Calculated properties

According to DFT (r2SCAN), AgInTe2 (silver indium ditelluride) (P3m1, No. 156) (ε_biax = -0.8% in the (0001) plane) has a theoretical band gap of 0.0 eV. In the lab, unstrained AgInTe2 (I-42d) shows a band gap of 0.99 eV (300 K, indirect, absorption). According to hybrid DFT (HSE06), Fe2Pd3Ni3 (Pmmm) (-2% biaxial strain in the (001) plane) has a theoretical band gap of 0.0 eV.